Calculated properties

| crystal | symmetry | functional | result |
|---|---|---|---|
| FrCuS3 | C2/c | r²SCAN+rVV10 | effective electron mass at 11° to the [10−1] direction 0.60 m_0; electron effective mass along [010] 0.74 m_0; effective electron mass at 17° to the [101] direction 3.7 m_0 |
| PdCrSnO6 | P42nm | r2SCAN meta-GGA | me* in the ab plane 6.9 m_0 |
| YMnW2O8 | P1 | r²SCAN+U | effective electron mass at 9° to the [111] direction 5.3 m_0; effective electron mass at 18° to the [11−1] direction 7.4 m_0; effective electron mass at 23° to the [1−10] direction 8.0 m_0 |
| Ca2ZnHfS5 | Cmc21 | r2SCAN meta-GGA | conduction-band effective mass along a 0.21 m_0; c-axis electron effective mass 1.3 m_0; electron effective mass along [010] 4.8 m_0 |
| NaCrP2Se6 | C2 | r²SCAN+rVV10 | electron effective mass along [010] 1.2 m_0; electron effective mass along a direction 5° from the reciprocal axis c* 1.9 m_0; electron m* at 5° relative to the a axis 3.7 m_0 |
| zircon-type ErAsO4 | - | r2SCAN meta-GGA | me* in the ab plane 0.48 m_0; c-axis electron effective mass 0.42 m_0 |
| CuNbO3Cl | P-1 | r2SCAN meta-GGA | effective mass of electrons at an angle of 24° to the normal of the (100) plane 4.2 m_0; effective electron mass at 14° to the [111] direction 9.1 m_0; electron effective mass m* along a direction tilted 16° from the reciprocal axis b* 19 m_0 |
| Ca4UN4 | C2/m | r2SCAN meta-GGA | electron effective mass along [010] 1.6 m_0; effective mass of electrons at an angle of 13° to the normal of the (100) plane 2.6 m_0; electron effective mass in a direction tilted 13 degrees from the c axis 5.7 m_0 |
| CsBa2PuO6 | P21/c | r2SCAN meta-GGA | electron m* at 2° relative to the a axis 8.4 m_0; electron effective mass along a direction 2° from the reciprocal axis c* 28 m_0; electron effective mass along [010] 40 m_0 |
| CsCaAsS4 | P21/m | r²SCAN+rVV10 | electron effective mass along [010] 0.48 m_0; effective electron mass m*e (∥ [101]) 1.4 m_0; effective electron mass at 20° to the [10−1] direction 3.0 m_0 |
| K2LiBaBr5 | Cmc21 | r²SCAN+rVV10 | conduction-band effective mass along a 0.54 m_0; c-axis electron effective mass 0.64 m_0; electron effective mass along [010] 1.3 m_0 |
| TlCuNpSe3 | Cmcm | r²SCAN+rVV10 | c-axis electron effective mass 2.3 m_0; conduction-band effective mass along a 3.0 m_0; electron effective mass along [010] 5.5 m_0 |
| K2CaP4O12 | I-4 | r2SCAN meta-GGA | me* in the ab plane 0.53 m_0; c-axis electron effective mass 0.57 m_0 |
| AgTeAt | C2/m | r²SCAN+rVV10 | electron effective mass in a direction tilted 6 degrees from the c axis 3.4 m_0; me* perpendicular to that axis 0.11 m_0 |
| Sr3MnSnO7 | I4mm | r²SCAN+U | me* in the ab plane 0.28 m_0 |
| C12H6O3 | C2/c | r²SCAN+rVV10 | c-axis electron effective mass 3.2 m_0; electron effective mass along [010] 3.3 m_0; effective electron mass along a* 18 m_0 |